Computed values

| formula | space group | theory | result |
|---|---|---|---|
| Hf₂Ga₂Al | Fdd2, orthorhombic | DFT-r2SCAN | V_zz at the Hf nucleus -7.20 ×10²¹ V/m²; asymmetry parameter of the electric field gradient at Hf 0.80; unsigned quadrupole coupling constant (QCC) of Hf 587 MHz; highest nuclear quadrupole resonance frequency of hafnium 117 MHz; V_zz at the Ga nucleus 6.89 ×10²¹ V/m²; asymmetry parameter of the electric field gradient at Ga 0.52 |
| Sr₂Pd₂Sn₃ | C2/m, monoclinic | DFT-r2SCAN | elastic modulus c11 78.0 GPa; elastic modulus c12 42.2 GPa; elastic modulus c13 34.8 GPa; elastic modulus c22 104 GPa; elastic modulus c23 53.6 GPa; elastic modulus c33 78.4 GPa |